Calculated properties

Formula & Space group & System & Functional & Remark & Transition level above valence band (-1/-2) [eV] & Pressure coefficient of the transition level's height above the valence band (-1/-2) [meV/GPa] & Pressure coefficient of the transition level's depth below the conduction band (-1/-2) [meV/GPa] \\
\hline
InGaZnO4 & P2/m & Ga on Zn's site next to a vacancy of In, with its cations ordered, in its lowest form at each charge & HSEsol & not checked against measurements & 1.17 & -4 & 27 \\